First-principles data

Formula & System & Method & Remark & Result \\
\hline
an O vacancy in amorphous In-Ga-Zn oxide (In:Ga:Zn = 2:1:1) & 171-atom sample no. 4 & DFT-HSE06 & a learned potential made the glass; not checked against measurements; the highest saddle's energy is only estimated; corrected for the glass's own relaxation & long-range E_m from the lowest-energy site in the +2 charge state 1.11 eV \\
oxygen vacancy in low-density amorphous InGaZnO4 (5.24 g/cm³) & sample #1, 168 atoms & DD-PBE0 & a learned potential made the glass; not checked against measurements; corrected for the glass's own relaxation & long-range E_m from the lowest-energy site in the +2 charge state 1.37 eV \\
H_i in a-In-Ga-Zn-O (In:Ga:Zn = 3:1:1) & sample #1, 168 atoms & DFT-r2SCAN & a learned potential made the glass; the activation energy is too high, to judge by measurements & long-range E_m from the lowest-energy site in the +1 charge state 1.29 eV \\
V_O in amorphous In-Ga-O (In:Ga = 3:1 at. ratio) & sample #4, 180 atoms & HISS & a learned potential made the glass; not checked against measurements; the highest saddle's energy is only estimated; corrected for the glass's own relaxation; a lower path may be missing & long-range E_m from the lowest-energy site in the +2 charge state 1.29 eV \\
an O vacancy in amorphous In-Ga-Zn oxide (In:Ga:Zn = 10:1:1) & 177-atom sample no. 3 & DFT-r2SCAN & a learned potential made the glass; not checked against measurements; corrected for the glass's own relaxation & long-range E_m from the lowest-energy site in the +2 charge state 1.29 eV \\
interstitial H in amorphous Ga-Zn oxide (Ga:Zn = 5:1) & 174-atom sample no. 8 & HSE06 (relaxed in HSE06) & a learned potential made the glass; the activation energy is too high, to judge by measurements & long-range E_m from the lowest-energy site in the +1 charge state 1.41 eV \\
an O vacancy in amorphous In-Ga-Zn oxide (In:Ga:Zn = 1:3:2) & 168-atom sample no. 3 & HSE06 (relaxed in HSE06) & a learned potential made the glass; not checked against measurements & long-range E_m from the lowest-energy site in the +2 charge state 1.35 eV \\
interstitial H in amorphous Ga-Zn oxide (Ga:Zn = 2:1) & 168-atom sample no. 6 & DFT-r2SCAN & a learned potential made the glass; the activation energy is too high, to judge by measurements & long-range E_m from the lowest-energy site in the +1 charge state 1.35 eV \\
V_O in amorphous In-Ga-Zn-O (In:Ga:Zn = 1:3:6 at. ratio) & sample #5, 154 atoms & DFT-r2SCAN & a learned potential made the glass; not checked against measurements & long-range E_m from the lowest-energy site in the +2 charge state 1.58 eV \\
an O vacancy in amorphous In-Ga oxide (In:Ga = 2:1) & 180-atom sample no. 6 & DFT-HSE06 & a learned potential made the glass; not checked against measurements; corrected for the glass's own relaxation & long-range E_m from the lowest-energy site in the +2 charge state 1.64 eV \\
interstitial H in amorphous In-Zn oxide (In:Zn = 2:1) & 168-atom sample no. 1 & DD-PBE0 & a learned potential made the glass; the activation energy is too high, to judge by measurements & long-range E_m from the lowest-energy site in the +1 charge state 1.35 eV \\
H_i in a-In-Ga-O (In:Ga = 1:2) & sample #1, 180 atoms & DFT-HSE06 & a learned potential made the glass; the activation energy is too high, to judge by measurements & long-range E_m from the lowest-energy site in the +1 charge state 1.50 eV \\
H_i in a-In-Zn-O (In:Zn = 5:1) & sample #6, 174 atoms & DFT-HSE06 & a learned potential made the glass; the activation energy is too high, to judge by measurements & long-range E_m from the lowest-energy site in the +1 charge state 1.28 eV \\
H_i in a-In-Ga-Zn-O (In:Ga:Zn = 1:1:2) & sample #2, 162 atoms & HSE06 (relaxed in HSE06) & a learned potential made the glass; the activation energy is too high, to judge by measurements & long-range E_m from the lowest-energy site in the +1 charge state 1.18 eV \\
an O vacancy in amorphous In2O3 & mean over samples & HISS & a learned potential made the glass; not checked against measurements & long-range E_m from the lowest-energy site in the +2 charge state 1.29 eV \\
V_O in amorphous In-Ga-Zn-O (In:Ga:Zn = 1:1:4 at. ratio) & sample #3, 156 atoms & DFT-r2SCAN & a learned potential made the glass; not checked against measurements & long-range E_m from the lowest-energy site in the +2 charge state 1.40 eV \\
V_O in amorphous In-Ga-Zn-O (In:Ga:Zn = 2:1:3 at. ratio) & sample #7, 162 atoms & DFT-HSE06 & a learned potential made the glass; not checked against measurements & long-range E_m from the lowest-energy site in the +2 charge state 1.49 eV \\
H_i in a-In-Ga-Zn-O (In:Ga:Zn = 2:2:1) & sample #6, 168 atoms & HISS & a learned potential made the glass; the activation energy is too high, to judge by measurements; corrected for the glass's own relaxation & long-range E_m from the lowest-energy site in the +1 charge state 1.33 eV \\
H_i in a-In-Ga-Zn-O (In:Ga:Zn = 1:4:1) & sample #7, 174 atoms & HSE06 (relaxed in HSE06) & a learned potential made the glass; the activation energy is too high, to judge by measurements & long-range E_m from the lowest-energy site in the +1 charge state 1.30 eV \\
V_O in amorphous In-Ga-Zn-O (In:Ga:Zn = 3:2:1 at. ratio) & sample #3, 174 atoms & DFT-HSE06 & a learned potential made the glass; not checked against measurements; corrected for the glass's own relaxation & long-range E_m from the lowest-energy site in the +2 charge state 1.19 eV \\
V_O in amorphous In-Ga-Zn-O (In:Ga:Zn = 2:1:2 at. ratio) & sample #3, 161 atoms & DD-PBE0 & a learned potential made the glass; not checked against measurements & long-range E_m from the lowest-energy site in the +2 charge state 1.36 eV \\
V_O in amorphous Ga-Zn-O (Ga:Zn = 1:5 at. ratio) & sample #1, 150 atoms & DFT-r2SCAN & a learned potential made the glass; not checked against measurements & long-range E_m from the lowest-energy site in the +2 charge state 1.38 eV \\
H_i in a-In-Ga-O (In:Ga = 1:5) & sample #4, 180 atoms & DFT-HSE06 & a learned potential made the glass; the activation energy is too high, to judge by measurements & long-range E_m from the lowest-energy site in the +1 charge state 1.46 eV \\
V_O in amorphous In-Zn-O (In:Zn = 1:3 at. ratio) & sample #3, 153 atoms & HISS & a learned potential made the glass; not checked against measurements & long-range E_m from the lowest-energy site in the +2 charge state 2.03 eV \\
interstitial H in amorphous In-Ga-Zn oxide (In:Ga:Zn = 1:2:1) & 171-atom sample no. 4 & HISS & a learned potential made the glass; the activation energy is too high, to judge by measurements & long-range E_m from the lowest-energy site in the +1 charge state 1.38 eV \\
H_i in a-In-Zn-O (In:Zn = 1:5) & sample #3, 150 atoms & HSE06 (relaxed in HSE06) & a learned potential made the glass; the activation energy is too high, to judge by measurements & long-range E_m from the lowest-energy site in the +1 charge state 1.26 eV \\
V_O in amorphous In-Zn-O (In:Zn = 1:1 at. ratio) & average of all samples & DFT-r2SCAN & a learned potential made the glass; not checked against measurements & long-range E_m from the lowest-energy site in the +2 charge state 1.15 eV \\
V_O in amorphous In-Ga-Zn-O (In:Ga:Zn = 3:1:2 at. ratio) & sample #7, 168 atoms & DFT-HSE06 & a learned potential made the glass; not checked against measurements & long-range E_m from the lowest-energy site in the +2 charge state 1.68 eV \\
oxygen vacancy (V_O) in a-Ga2O3 & sample #2, 180 atoms & DFT-HSE06 & a learned potential made the glass; not checked against measurements & long-range E_m from the lowest-energy site in the +2 charge state 1.84 eV \\
V_O in amorphous Ga-Zn-O (Ga:Zn = 1:2 at. ratio) & sample #1, 156 atoms & HSE06 (relaxed in HSE06) & a learned potential made the glass; not checked against measurements & long-range E_m from the lowest-energy site in the +2 charge state 1.53 eV \\
V_O in amorphous In-Ga-Zn-O (In:Ga:Zn = 2:3:1 at. ratio) & sample #7, 174 atoms & HISS & a learned potential made the glass; not checked against measurements; a lower path may be missing & long-range E_m from the lowest-energy site in the +2 charge state 1.61 eV \\
V_O in amorphous In-Ga-O (In:Ga = 1:1 at. ratio) & sample #5, 180 atoms & HSE06 (relaxed in HSE06) & a learned potential made the glass; not checked against measurements & long-range E_m from the lowest-energy site in the +2 charge state 0.89 eV \\